DFT results

* tetragonal SrMoO4, structure relaxed with r2SCAN+rVV10: DFT-r2SCAN high-frequency relative permittivity 3.51